We ran r2SCAN+rVV10 shifted to the HSE06 gap on C30H24Cl6N4O8Zn2 (P-1) and found that its n(589 nm) at 29° from c is 1.64, its refractive index at 589 nm for light polarized at 43° to a is 1.87 and its n(589 nm) at 24° from the b axis is 2.02.
We ran r2SCAN shifted to the HSE06 gap on Na2ReF6 (sodium rhenium fluoride) (P4_2/mnm, #136) and found that its ordinary refractive index at 589 nm is 1.47 and its n (E ∥ c, λ = 589 nm) is 1.49.
When BaAg2SnSe4 (barium silver tin selenide) (Ama2, #40) is calculated with r2SCAN+rVV10 shifted to the HSE06 gap, the refractive index at 589 nm for light polarized along a is 3.14, the refractive index along the b axis at 589 nm is 2.80 and the n (E ∥ c, λ = 589 nm) is 3.31.
We ran r2SCAN shifted to the HSE06 gap on Ca5Cu2Ir2O12 (calcium copper iridium oxide) (P1, #1) and found that its n(589 nm) at 38° from the b axis is 2.44, its refractive index at 589 nm for light polarized at 34° to a is 3.01 and its n(589 nm) at 52° from c is 3.25.
We ran r2SCAN+rVV10 shifted to the HSE06 gap on Fr2PuCl6 (francium plutonium chloride) (P-3m1, #164) and found that its ordinary refractive index at 589 nm is 1.81 and its n (E ∥ c, λ = 589 nm) is 1.82.
When CsCa2Cr2H11 (cesium calcium chromium hydride) (I4/mmm, #139) is calculated with r2SCAN shifted to the HSE06 gap, the ordinary refractive index at 589 nm is 1.88 and the n (E ∥ c, λ = 589 nm) is 1.89.
We ran r2SCAN shifted to the HSE06 gap on TlCdAlF6 (thallium cadmium aluminum fluoride) (Imma, #74) and found that its refractive index at 589 nm for light polarized along a is 1.61, its refractive index along the b axis at 589 nm is 1.60 and its n (E ∥ c, λ = 589 nm) is 1.61.
We ran r2SCAN+U shifted to the HSE06 gap on B2GeO6V (R-3, #148) and found that its ordinary refractive index at 589 nm is 1.89 and its n (E ∥ c, λ = 589 nm) is 1.81.
When AcBrFI (R3m, #160) is calculated with r2SCAN shifted to the HSE06 gap + SOC, the ordinary refractive index at 589 nm is 1.96 and the n (E ∥ c, λ = 589 nm) is 1.99.
We ran r2SCAN shifted to the HSE06 gap on LaAsO4 (I41/amd) and found that its ordinary refractive index at 589 nm is 1.79 and its n (E ∥ c, λ = 589 nm) is 1.86.
We ran r2SCAN shifted to the HSE06 gap on Ca2MgF6 (calcium magnesium fluoride) (P4_2/mnm, #136) and found that its ordinary refractive index at 589 nm is 1.40 and its n (E ∥ c, λ = 589 nm) is 1.42.
We ran r2SCAN+U shifted to the HSE06 gap on CsMoO8S2 (P-3, #147) and found that its ordinary refractive index at 589 nm is 1.69 and its n (E ∥ c, λ = 589 nm) is 1.70.
We ran r2SCAN+rVV10 shifted to the HSE06 gap on C12H20MnN6O8S2 (C2/m, #12) and found that its refractive index along the b axis at 589 nm is 1.51, its refractive index at 589 nm nearly normal to the ab plane is 1.70 and its refractive index at 589 nm for light polarized at 7° to a is 2.15.
When TlNpTiO6 (thallium neptunium titanium oxide) (P312, #149) is calculated with r2SCAN shifted to the HSE06 gap + SOC, the ordinary refractive index at 589 nm is 2.56 and the n (E ∥ c, λ = 589 nm) is 2.45.
We ran r2SCAN shifted to the HSE06 gap on SrAg6F8 (R-3) and found that its ordinary refractive index at 589 nm is 1.84 and its n (E ∥ c, λ = 589 nm) is 1.85.
When B10Na2O17Tl2 (C2/c, #15) is calculated with r2SCAN shifted to the HSE06 gap, the refractive index at 589 nm for light polarized at 36° to a is 1.62, the refractive index along the b axis at 589 nm is 1.67 and the n(589 nm) at 21° from c is 1.68.
When Na4Ag2BiP (Amm2) is calculated with r2SCAN shifted to the HSE06 gap, the refractive index at 589 nm for light polarized along a is 3.26, the refractive index along the b axis at 589 nm is 3.42 and the n (E ∥ c, λ = 589 nm) is 4.96.
When Bi2MgSe4 (R-3m) is calculated with r2SCAN shifted to the HSE06 gap + SOC, the ordinary refractive index at 589 nm is 4.34 and the n (E ∥ c, λ = 589 nm) is 4.55.
We ran r2SCAN shifted to the HSE06 gap on CaZrTi2O7 (C2) and found that its refractive index along the b axis at 589 nm is 1.98, its refractive index at 589 nm nearly normal to the ab plane is 1.99 and its refractive index at 589 nm for light polarized at 5° to a is 2.02.
We ran r2SCAN+rVV10 shifted to the HSE06 gap on C8H12N2O4S2Zn (P21) and found that its n(589 nm) at 43° from c is 1.71, its refractive index along the b axis at 589 nm is 1.72 and its refractive index at 589 nm for light polarized at 39° to a is 1.79.
We ran r2SCAN shifted to the HSE06 gap on GdAgO2 (gadolinium silver oxide) (P6_3/mmc, #194) and found that its ordinary refractive index at 589 nm is 2.21 and its n (E ∥ c, λ = 589 nm) is 2.12.
When AgPdTi2F11 (C2/m) is calculated with r2SCAN shifted to the HSE06 gap, the n(589 nm) at 3° from c is 1.68, the refractive index along the b axis at 589 nm is 1.78 and the RI at 589 nm (almost normal to the bc plane) is 1.85.
When wurtzite-derived Mg2N3Sb is calculated with r2SCAN shifted to the HSE06 gap, the refractive index at 589 nm for light polarized along a is 2.29, the refractive index along the b axis at 589 nm is 2.27 and the n (E ∥ c, λ = 589 nm) is 2.34.
When F8GeK2Rb (P2/m, #10) is calculated with r2SCAN shifted to the HSE06 gap, the refractive index along the b axis at 589 nm is 1.39, the refractive index at 589 nm nearly normal to the ab plane is 1.39 and the refractive index at 589 nm for light polarized at 5° to a is 1.54.
When NiAu2InO6 (nickel gold indium oxide) (C2/c, #15) is calculated with r2SCAN+U shifted to the HSE06 gap, the refractive index at 589 nm normal to the ab plane is 2.40, the refractive index along the b axis at 589 nm is 3.01 and the refractive index at 589 nm for light polarized along a is 3.10.
We ran r2SCAN+U shifted to the HSE06 gap on manganese(III) arsenate (MnAsO4) (Cmmm, #65) and found that its refractive index at 589 nm for light polarized along a is 2.18, its refractive index along the b axis at 589 nm is 1.99 and its n (E ∥ c, λ = 589 nm) is 2.28.
We ran r2SCAN shifted to the HSE06 gap on LiLaO2 (lithium lanthanum oxide) (P2_1/c, #14) and found that its refractive index at 589 nm normal to the ab plane is 2.00, its refractive index at 589 nm for light polarized along a is 2.01 and its refractive index along the b axis at 589 nm is 2.02.
When C17H17N3O3 (P-1, #2) is calculated with r2SCAN+rVV10 shifted to the HSE06 gap, the refractive index at 589 nm for light polarized at 19° to a is 1.69, the n(589 nm) at 19° from the b axis is 1.84 and the n(589 nm) at 29° from c is 2.00.
We ran r2SCAN shifted to the HSE06 gap on C2LaNaO6 (Pmc2_1, #26) and found that its refractive index at 589 nm for light polarized along a is 1.73, its refractive index along the b axis at 589 nm is 1.71 and its n (E ∥ c, λ = 589 nm) is 1.60.
We ran r2SCAN+rVV10 shifted to the HSE06 gap on TlCl4 (thallium chloride) (C2/m, #12) and found that its n(589 nm) at 25° from c is 1.85, its refractive index along the b axis at 589 nm is 1.86 and its refractive index at 589 nm for light polarized at 13° to a is 1.94.
When TlNi3O6 (C2/m) is calculated with r2SCAN+U shifted to the HSE06 gap, the refractive index at 589 nm nearly normal to the ab plane is 3.12, the refractive index along the b axis at 589 nm is 3.79 and the refractive index at 589 nm for light polarized at 6° to a is 3.86.
We ran r2SCAN shifted to the HSE06 gap on N2SeZr2 (P6_3/mmc, #194) and found that its ordinary refractive index at 589 nm is 3.11 and its n (E ∥ c, λ = 589 nm) is 3.20.